| crystal | case | method | remark | infrared intensity gained (per cell, as that of one line of the same height) [km/mol] |
|---|---|---|---|---|
| amorphous InGaZnO₄ with a surface OH density of 6.9 nm⁻² | gain peak (mostly the O-H stretch of weakly hydrogen-bonded OH bonded to Ga and W) in the infrared difference spectrum (after less before, reacting groups only, field normal to the surface, 20 cm-1 line width) of the step O-H* + WF6 → O-WF5* + HF, lateral cell size 1.2 nm² | r²SCAN+rVV10 | not checked against measurements; one small patch, and a learned potential made the glass; the product may have lower forms | 90 |
| bare p(2x2) Si(100) slab with buckled Si–Si dimers | gain peak (mostly the rock of CH3 bonded to N; the higher in wavenumber of 2 such) in the infrared difference spectrum (after less before, reacting groups only, field normal to the surface, 20 cm-1 line width) of the step SiMe3(NMe2) → SiMe3* + NMe2*, lateral cell size 1.2 nm² | r²SCAN+rVV10 | not checked against measurements; the product may have lower forms | 7.9 |
| bare Mo(110) | gain peak (mostly the C-H stretch of CH3 bonded to three Mo) in the infrared difference spectrum (after less before, reacting groups only, field normal to the surface, 20 cm-1 line width) of the step InMe3 → InMe2* + Me*, 1.1 nm² cell | r²SCAN+rVV10 | not checked against measurements; the product may have lower forms | 1.0 |
| a-Si₃N₄ with NH₂ and NH surface densities of 4.3 and 4.3 nm⁻² | gain peak (mostly the rock of CH3 bonded to N) in the infrared difference spectrum (after less before, reacting groups only, field normal to the surface, 20 cm-1 line width) of the step N-H* + Hf(NMe2)4 → N-Hf(NMe2)3* + HNMe2, lateral cell size 1.2 nm² | r²SCAN+rVV10 | not checked against measurements; one small patch, and a learned potential made the glass; the product may have lower forms | 17 |
| SiO₂(101) (α-cristobalite, 4.9 single silanols/nm²) | gain peak (mostly the antisymmetric N-C stretch of CH2 bonded to C and N; the higher in wavenumber of 2 such) in the infrared difference spectrum (after less before, reacting groups only, field normal to the surface, 20 cm-1 line width) of the step O-H* + Hf(NEt2)4 → O-Hf(NEt2)3* + HNEt2, lateral cell size 1.6 nm² | r²SCAN+rVV10 | not checked against measurements; the product may have lower forms | 23 |
| H/Ge(100)-(2×1) at 1 ML coverage (one H on each dimerized Ge) | gain peak (mostly the antisymmetric deformation of CH3 bonded to C) in the infrared difference spectrum (after less before, reacting groups only, field normal to the surface, 20 cm-1 line width) of the step Ge-H* + Hf(NEtMe)4 → Ge-Hf(NEtMe)3* + HNEtMe, lateral cell size 1.3 nm² | r²SCAN+rVV10 | not checked against measurements; the product may have lower forms | 11 |